| Compound | Symmetry | Case | Method | Remark | Result |
|---|---|---|---|---|---|
| wurtzite BeO | P63mc | interstitial Ag, in the lowest form on its migration path | PBEsol | a rival form or path lies close; the supercell may bias an open shell's anisotropy; not checked against measurements | lowest principal elastic dipole moment at charge 0 (positive sign: defect expands the lattice) 29.3 eV; second-largest principal component of the elastic dipole tensor for charge state 0 (positive if the defect expands the lattice) 29.5 eV; highest principal component of the elastic dipole tensor, P_max (charge state 0, positive for expansion of the host) 39.3 eV |
| bixbyite Sc2O3 | - | oxygen vacancy defect (Vac_O), spin magnetic moments of 0 and 1 μB in charge states +2 and +1, respectively | HISS | such values missed their lab check | free-to-bound emission linewidth at 0 K (electron capture in charge state +2) 0.59 eV; 0 K emission peak width (FWHM) for capture of a VBM hole by the +1 charge state 0.60 eV |